Calculated properties

formula, system, method, remark, result
one nitrogen atom incorporated on the nickel sublattice of NiAl at 1.4 Å below the aluminum-terminated (100) face, N does not stay on-site when relaxed, rev-vdW-DF2, -, perpendicular height of nitrogen measured from the outermost atoms of the clean surface 0.52 Å; displacement Δr of N from its nominal lattice site 1.88 Å; d_min(N–Al) 1.97 Å; atoms-in-molecules (AIM) charge of nitrogen -2.38 e; largest shift in a host atom's position 0.21 Å
substitutional N on the Si site 0.5 Å below the Si/Ti-terminated C54-TiSi2(131) surface, unit cell with a < b < c, rev-vdW-DF2, "metastable, as a structure with a displaced host atom lies lower", perpendicular height of nitrogen measured from the outermost atoms of the clean surface -0.89 Å; displacement Δr of N from its nominal lattice site 0.43 Å; d_min(N–Si) 1.93 Å; d_min(N–Ti) 1.95 Å; atoms-in-molecules (AIM) charge of nitrogen -1.66 e; largest shift in a host atom's position 0.94 Å